First-principles data

Si incorporated on the Sb sublattice in GaAlSb2 (No. 115) (chemically ordered alloy) was studied in r2SCAN+rVV10, where its QTAIM charge of the Si atom with the defect in the -1 charge state equals -1.22 e.
Within DFT (r2SCAN), Si incorporated on the O sublattice in HfZrO4 (No. 2) (ordered alloy, Wyckoff position 2i with 1 Hf, 2 Zr and 1 O neighbors at an average distance of 2.20 Å) (remark: this charge state isn't settled) is found to have a QTAIM charge of the Si atom with the defect in the -4 charge state of -1.44 e.
Si incorporated on the O sublattice in rutile GeO2 (No. 136) was studied in DFT (r2SCAN), where its QTAIM charge of the Si atom with the defect in the +6 charge state equals 3.33 e and its QTAIM charge of the Si atom with the defect in the +4 charge state equals 2.10 e.
Within r2SCAN+rVV10, Si incorporated on the Se sublattice in Ge4SeS3 (No. 2) (chemically ordered alloy) is found to have a QTAIM charge of the Si atom with the defect in the +4 charge state of 1.25 e, a QTAIM charge of the Si atom with the defect in the +2 charge state of 0.95 e, a QTAIM charge of the Si atom with the defect in the +1 charge state of 0.50 e, a QTAIM charge of the Si atom with the defect in the 0 charge state of 0.01 e and a QTAIM charge of the Si atom with the defect in the -2 charge state of -0.11 e.
Si incorporated on the Ti sublattice in rhombohedral BaTiO3 was studied in DFT (r2SCAN), where its QTAIM charge of the Si atom with the defect in the 0 charge state equals 3.27 e.